Computed values

SH⁻ formation from Zr(SH)4 by gas-phase DEA with loss of neutral Zr(SH)3 by r2SCAN-D4//ωB97X-D3(BJ) (remark: not checked against measurements) => thermochemical threshold energy at 0 K 1.58 eV
a-In-Zn-O (cation ratio In:Zn = 1:3), H atom (neighbours Zn at 1.74 Å (which has 3 O), In at 1.86 Å (4 O); nearest O at 2.63 and 2.63 Å) at an O vacancy holding one H (charge +1; as H on metal; the missing O was bonded to 1 In and 3 Zn; nearest metals Zn at 1.9 Å, In at 2.1 Å, Zn at 2.3 Å, Zn at 2.8 Å and Zn at 3.2 Å) by LAK on r2SCAN geometries (remark: such values missed their lab check, which had only other elements; a learned potential made the glass) => quadrupole coupling C_Q of ²H 0.064 MHz, field-gradient asymmetry η 0.27
single W adatom on 3% biaxially tensile-strained Mo(110) by DFT (PBEsol) (remark: not checked against measurements) => hopping diffusion barrier in the easiest direction 0.748 eV
gaseous InMe2(GeH3), name: (germyl)dimethylindium by PBE0-D3(BJ)//ωB97X-D3(BJ) (remark: not checked against measurements) => vertical ionization energy 8.62 eV, adiabatic ionization energy 7.75 eV, vertical electron affinity 0.16 eV, adiabatic electron affinity 0.73 eV, anion vertical detachment energy 1.45 eV
gaseous TiF2(NH2), name: amidodifluorotitanium by ωB97X-D3(BJ) => Hirshfeld charge on the Ti atom 0.67 e, Hirshfeld charge on each F atom -0.28 e, Hirshfeld charge on the amido ligand -0.12 e, Hirshfeld spin population on the Ti atom 0.99, Hirshfeld spin population on each F atom 0.00, Hirshfeld spin population on the amido ligand 0.00
reaction 7/12 WSi2(s) + SiH3N(CH3)2(g) → 1/4 Si3N4(s) + 17/12 SiC(s) + 7/12 WC(s) + 9/2 H2(g) by rev-vdW-DF2 (remark: not checked against measurements) => electronic reaction energy -1.58 eV, reaction free energy with each gas at 1 bar (200 °C) -3.85 eV, reaction free energy with each gas at 1 bar (300 °C) -4.18 eV, reaction free energy with each gas at 1 bar (400 °C) -4.51 eV
removal of one hydrogen atom from an isolated RuH2F2 molecule to leave RuHF2 by PBE0-D3(BJ)//ωB97X-D3(BJ) (remark: not checked against measurements) => bond dissociation energy at 0 K 2.32 eV
gas-phase reaction Ta(nPr)F4 → TaF4 + nPr by a collision-limit estimate on ωB97M-V//PBE0-D3(BJ) (remark: not checked against measurements) => log10 of an upper bound on the high-pressure rate constant in s⁻¹ (200 °C) -10.8, log10 of an upper bound on the high-pressure rate constant in s⁻¹ (300 °C) -5.5, log10 of an upper bound on the high-pressure rate constant in s⁻¹ (400 °C) -1.8
an O vacancy with added 2 H near the interface of amorphous Al2O3 on amorphous InGaZnO4, 1.2 Å into the amorphous Al2O3 from interface 1 by hybrid DFT (HSE06) (remark: one site in one model) => net spin moment (charge state 0) 0.00 μB
near-interface O vacancy in Si4O5N2/Si(001), a-Si4O5N2 side, 0.6 Å from interface 1, site with 2 Si nearest neighbors by hybrid DFT (HSE06) (remark: one site in one model; this method missed its lab check) => isotropic Si-29 hyperfine coupling of the atom with the most spin (charge state -1) -1021.0 MHz
a free-standing (111) film of 3 cation layers cut from brookite (Pbca) TiO2, indexed on a 9.2 × 5.4 × 5.1 Å cell, bare by r2SCAN+rVV10 (remark: not checked against measurements) => mean cation Bader charge in cation layer 1 (counted from the surface, mean of both faces) 2.29 e, mean cation Bader charge in cation layer 2 (counted from the surface, mean of both faces) 2.33 e
bixbyite In2O3 (Ia-3), Be on In's site, C2-symmetric In site, charge -1, Be relaxed off the site, no free-carrier scattering by r2SCAN + T-matrix and Boltzmann transport (remark: this method missed its lab check on dopants that give free carriers; the defect's scattering is probably a little low) => lattice thermal conductivity at 300 K (1e17 defects/cm³) 13.4 W/(m K), lattice thermal conductivity at 300 K (1e18 defects/cm³) 13.4 W/(m K), lattice thermal conductivity at 300 K (1e19 defects/cm³) 13.1 W/(m K), lattice thermal conductivity at 300 K (1e20 defects/cm³) 11.3 W/(m K), lattice thermal conductivity at 300 K (1e21 defects/cm³) 6.75 W/(m K)
clean Ru(0001), C atom (bonded to 3 H and C) of intact adsorbed EtCOOH, surface coverage 0.99 nm⁻² by r2SCAN on r2SCAN+rVV10 geometries (remark: the hole is probably overscreened in this small cell) => Bader charge of C (with the core hole, counting its charge) -1.10 e, adsorbate's gain of Bader electrons with the core hole (which overstates the charge transfer) 0.39
Pd5Cu5B2 (F-43m), structure optimized with r2SCAN by r2SCAN + spin-orbit coupling => product ρλ of resistivity and mean free path (constant mean free path) 22.6 ×10⁻¹⁶ Ω m²
zinc-blende Si0.5Ge0.5, migration of the K interstitial, an ordered alloy, path: the lowest for long-range travel, charge +1 by DFT (r2SCAN) (remark: a rival form or path lies close; not checked against measurements) => migration barrier at a hydrostatic volume change of -1.5% 1.493 eV, migration barrier at a hydrostatic volume change of +1.5% 1.439 eV, migration barrier at -2% biaxial strain in the (001) plane in the most favourable orientation 1.503 eV, migration barrier at +2% biaxial strain in the (001) plane in the most favourable orientation 1.410 eV, migration barrier at -1% strain under uniaxial stress along [110] in the most favourable orientation 1.407 eV, migration barrier at +1% strain under uniaxial stress along [110] in the most favourable orientation 1.386 eV
reaction cyclo[C(CH2CH3)CH2CH2CH2CH2]* → cyclo[C(CH2CH3)CH2CH2CH2CH]* + H* on δ-Ni2Si(100) by non-spin-polarized r2SCAN+rVV10//rev-vdW-DF2 (remark: the same calculation in rev-vdW-DF2 missed its lab check; these minima needn't be the lowest) => forward barrier from the local minimum just before the transition state 0.018 eV, reverse barrier from the local minimum just after the transition state 0.170 eV